Calculated properties

r2SCAN+U run on SrAg2NpCl8 (space group P-1) finished: net spin moment = 0.25 μ_B/atom
r2SCAN+rVV10 run on GeP₄Sr₄ (space group P4₂/nmc) finished: hydrostatic pressure coefficient of the energy gap = -27.3 meV/GPa, calculated V(dE_g/dV) = 1.42 eV, calculated V(∂Eg^dir/∂V) = 1.42 eV, bulk modulus −V(∂P/∂V) = 51.9 GPa